{"compound": "(101) surface of α-cristobalite SiO2 with 4.9 Q³ silanols per nm²", "system": "reaction O-SiHCl(OH)* + H2O → O-SiH(OH)2* + HCl (co-reactant's ligand exchange; following O-H* + SiHCl3 → O-SiHCl2* + HCl and then O-SiHCl2* + H2O → O-SiHCl(OH)* + HCl; the grafted Si is bonded to one O of the surface), lateral cell size 1.63 nm²", "method": "HSE06-D3(BJ)//r2SCAN+rVV10 with a CCSD(T) cluster correction", "remark": "r2SCAN+rVV10 missed its lab check on barriers; a higher saddle may lie on the way", "ΔE‡, largest minimum-to-saddle rise [eV]": 1.12, "ΔETS (vs. separated reactants) [eV]": 0.38, "back-reaction barrier, largest climb from a minimum to a saddle point [eV]": 0.82}
{"compound": "otherwise H-covered Ge(001)-2×1", "system": "reaction F* + H* → HF(g) (recombinative desorption) at neighbouring atoms of two dimers in one row (Ge-F and Ge-H), 2.56 nm² cell", "method": "rev-vdW-DF2//r2SCAN+rVV10", "remark": "r2SCAN+rVV10 missed its lab check on barriers", "forward reaction barrier, Ea,fwd [eV]": 1.57, "reverse activation barrier measured from the adsorbed final state [eV]": 0.28, "overall activation energy, largest rise from any state to a later one, with desorption included [eV]": 1.59}
{"compound": "otherwise H-covered Si(001)-(2×1) with SB steps (rebonded)", "system": "reaction CH3* + H* → CH4(g) (recombinative desorption) at the two atoms of the upper terrace's last dimer (Si-CH3 and Si-H), lateral cell area of 4.73 nm²", "method": "rev-vdW-DF2//r2SCAN+rVV10", "remark": "r2SCAN+rVV10 missed its lab check on barriers; a bare dimer is flat rather than buckled in some state", "forward reaction barrier, Ea,fwd [eV]": 2.69, "reverse activation barrier measured from the adsorbed final state [eV]": 1.14}
{"compound": "chlorine-passivated germanium (001) surface with 2×1 periodicity", "system": "reaction SiH4(g) + Cl* → SiH3* + HCl(g) (exchange with a surface group; the two bonds swap partners) at a surface Sn atom next to Ge, lateral cell area of 2.56 nm²", "method": "rev-vdW-DF2//r2SCAN+rVV10", "remark": "not checked against measurements", "activation barrier from the adsorbed state [eV]": 1.48, "energy of the transition state above the separated reactants [eV]": 1.33, "reverse activation barrier measured from the adsorbed final state [eV]": 1.21, "overall activation energy, largest rise from any state to a later one, with desorption included [eV]": 1.48}
{"compound": "β-Si3N4(0001) surface with 6.0 Si-H and 6.0 NH groups per nm²", "system": "etch step (*N)2(*NH)SiH + HF(g) + HF(g) → (*N)(*NH)SiHF + *NH + HF(g) (HF breaking the Si-N back bond (to *N), with a second HF as the proton's relay), 1.50 nm² slab model", "method": "RPBE//r2SCAN+rVV10", "remark": "r2SCAN+rVV10 missed its lab check on barriers", "energy barrier from the adsorbed reactants to the transition state [eV]": 0.96, "ΔETS vs. isolated reactants [eV]": 0.44, "E(TS) − E(adsorbed products) [eV]": 0.03}
{"compound": "F-covered amorphous Al2O3 (7.2 F atoms/nm²)", "system": "ligand transfer F* + HCOOH → HCOO* + HF, which hands HCOO to a top Al atom (originally bonded to 2 O and 2 F), A = 1.11 nm² per surface cell", "method": "ωB97M-V//r2SCAN+rVV10", "remark": "r2SCAN+rVV10 missed its lab check on barriers; no saddle was found; one patch of a glass that a learned potential made; the barrier may be largely the molecule's release from another site; the ligand ends on another atom; the surface is metastable, as it has a lower form", "intrinsic activation energy (relative to the adsorbed reactant) [eV]": 1.08}